We ran r2SCAN on TiTa3W4 in Immm and found that its elastic constant C44 is 67.8 GPa, its elastic constant C55 is 74.2 GPa and its elastic constant C66 is 86.1 GPa.